Simulation summary

At the r2SCAN+rVV10 with HSE06 band edges level, PdS2(001) [Pbca]/LaN(100) [Fm-3m] shows a valence offset (film less substrate) of -0.41 eV and a conduction offset (film less substrate) of -0.15 eV.